First-principles data

crystal	space group	theory	VB spin splitting [meV]	spin splitting of the conduction band [meV]	k-linear conduction-band spin-splitting coefficient [eV Å]
Ca$_3$As$_4$	Fdd2	r²SCAN + SOC	0.00	0.00	0.14